Ba2 Bi1 Lu1 O6(112̄3) slab (R3̄, No. 148) by DFT-r2SCAN -> surface formation energy 1.1 J/m2
Co1 Ga3 Y4 (Pmm2, No. 25) by DFT-r2SCAN -> magnetic moment 0.1 μB/atom
Ca1 Cd3 Se4 (P4̄3m, No. 215) by r2SCAN+rVV10 -> mean atomic volume 30 Å³/atom
Be2 Rh3 Tb1 (P6/mmm, No. 191) by DFT-r2SCAN -> mean atomic volume 14 Å³/atom
Fe1 Mn6 Rh1 (P4/mmm, No. 123) by DFT-r2SCAN -> mass density 7.43 g cm⁻³, signed distance to the hull of all other phases (positive above) 24 meV/atom, cohesive energy Ec 3.83 eV/atom, total density of states (TDOS) at EF 0.32 per eV per atom
Lu3 Pd4 (R3̄, No. 148) by isotropic Eliashberg theory in r2SCAN -> isotropic Eliashberg Tc (r2SCAN) 0.0 K
As1 Au1 S1 (P2₁, No. 4) by rev-vdW-DF2 -> mass density 7.55 g cm⁻³, signed distance to the hull of all other phases (positive above) 169 meV/atom, total density of states (TDOS) at EF 0.07 per eV per atom
α-KNO₃ by perturbation theory (r2SCAN) -> ε∞ (AMSET input) 2.1
Ba5In6O14 (Cmc21), (001) surface by DFT-r2SCAN -> surface formation energy 0.7 J/m2
ZnInAsTe (R3m) by phonons at Γ and the response to a field (r2SCAN+rVV10) -> static relative permittivity supplied to AMSET 12.9, effective polar phonon energy 25 meV
Mo1 Nb1 S4 (P6̄m2, No. 187) by DFT-r2SCAN -> minimum plasma energy over polarizations 1.07 eV, intermediate principal plasma energy normalized to the largest 1, solar-weighted absorptance of a planar surface 66 %, T_vis (daylight, 10 nm thick film) 44 %, plasmonic figure of merit −ε′/ε″ at 633 nm 0.00, power reflection coefficient at 633 nm 33 %
MgHgF4 (P21/c), (10-1) surface by DFT-r2SCAN -> surface formation energy 0.7 J/m2
Ba3GaO5 (Pnma) by DFT-r2SCAN -> computed band gap 0.0 eV
Sc2Ni3 (I4/mmm), start: r²SCAN by G0W0@r2SCAN -> excited-electron lifetime at 2 eV from one-shot GW 6.6 fs, electron IMFP at 2 eV (G0W0) 1.5 nm, G0W0 hole lifetime at 2 eV 2.6 fs, inelastic mean free path (IMFP) of 2 eV holes from G₀W₀ 0.3 nm, electron IMFP at 5 eV (G0W0) 0.5 nm
Sb1 Ta1 Zr1(112) slab (Pnma, No. 62) by DFT-r2SCAN -> work function 4.0 eV
SrSiTeO6 (P312) by DFT-r2SCAN -> aa component of the lattice thermal conductivity tensor at room temperature (BTE with r2SCAN force constants) 12.91 W/m·K, b-axis lattice thermal conductivity at room temperature from the Boltzmann transport equation with r2SCAN 12.91 W/m·K, κL along c at room temperature (r2SCAN-BTE) 6.30 W/m·K, κ-weighted median phonon MFP (r2SCAN, BTE, 300 K) 35.0 nm, direction-averaged phonon thermal conductivity of the isotopically pure crystal at room temperature from the Boltzmann transport equation with r2SCAN 10.85 W/m·K, Γ_4ph/Γ_total of heat-carrying phonons at room temperature (r2SCAN, BTE) 5.0 %
ordered Mg₀.₅Cd₀.₂₅Zn₀.₂₅O (Pmn2₁, No. 31), temperature: 300 by Boltzmann equation in the hybrid HSE06 -> κl,avg (HSE06, T = 300 K) 17.72 W/m·K, phonon thermal conductivity κph in the direction where it is lowest, from the Boltzmann equation with HSE06 at room temperature 13.92 W/m·K, ratio of κL along the most conductive direction to that along the least conductive at room temperature (Boltzmann transport, HSE06) 1.61, mean ratio of phonon linewidth to phonon frequency at room temperature from the Boltzmann equation with HSE06 force constants 0.90 %, proportion of lattice thermal conductivity due to interband phonon tunnelling at room temperature (Boltzmann transport, HSE06) 1.00 %
Al3 Ti4(112̄1) slab (P6/mmm, No. 191) by DFT-r2SCAN -> work function 4.1 eV
Na2Mg(CO3)2 (R-3) by rev-vdW-DF2 -> computed band gap 4.5 eV
As2 Ca1 Mg1 Zn1 (P3m1, No. 156) by DFT-r2SCAN -> incompressibility 59 GPa
ordered Sc₀.₂₅Al₀.₇₅N (Amm2, No. 38) by DFT-r2SCAN -> ΔHf -1.6 eV/atom
Mg4Te3S (Pmm2) by r2SCAN+rVV10 -> maximum thickness-mode coupling k_t² for longitudinal bulk acoustic waves 1.0 %, piezoelectric charge coefficient d33 along the direction of its maximum 5.1 pC/N, largest e33 over all crystal orientations 0.22 C/m2, max. clamped-film piezoelectric constant e31,f 0.20 C/m2, maximum piezoelectric voltage constant g33 77.0 mV m/N, max. harvester FoM e31,f²/ε 0.6 GPa
NaCl-type RbBr(311) slab by DFT-r2SCAN -> surface formation energy 0.2 J/m2
Mn1 Se4 Zr2 (C2/m, No. 12) by DFT-r2SCAN -> incompressibility 63 GPa